Calculated properties

PET-OMAD-S (machine-learned potential) predicts that ScSe2 (scandium selenide) (space group #59) has a V/N of 19.6 Å³/atom.

DFT (r2SCAN) predicts that BCdLiN2 (space group #119) has a V/N of 14.7 Å³/atom.